{"formula": "hydroxyl-covered wurtzite-type ZnO(0001) bearing 5.6 bridge-bonded OH groups per square nanometer", "case": "surface O atom (bonded to H and Zn; accepting an H bond from O; 0.6 Å above the adsorbate-free surface's top heavy atom) beside the adsorbed product of the step O-H* + ZrCp(NMe2)3 → O-Zr(C5H5)(NMe2)2* + HNMe2, surface concentration Γ = 0.92 nm⁻²", "xc": "r2SCAN ΔSCF on r2SCAN+rVV10 geometries", "remark": "its lab check passed, but had no case like this; the slab has an unscreened polarization field; the product may have lower forms", "core-hole screening contribution to the O 1s BE shift relative to the substrate signal [eV]": 1.10}
{"formula": "Al2O3/4H-SiC(0001) stack", "case": "O atom (bonded to 4 Al at 1.84 to 2.20 Å; 4.3 Å from the defect's centre; 3.1 Å into the amorphous Al2O3 from the interface at the Si face (0001) of 4H-SiC) at an O vacancy (charge +2; 5.3 Å into the amorphous Al2O3 from the interface at the C face (000-1) of 4H-SiC) in a stack", "xc": "PBEsol ΔSCF on HSE06 geometries", "remark": "atoms' shifts narrowly missed their lab check; one small model of the interface; includes a wider rearrangement of the stack", "O 1s binding energy shift arising from final-state effects, relative to the average line inside the amorphous Al2O3 in the absence of the defect [eV]": -0.34}